Simulation summary

formula	functional	E − E$_{start}$ [eV]
Si: silicon with 1 C, 1 O, 1 Si and 1 H added, structure faf63c	r²SCAN	-3.85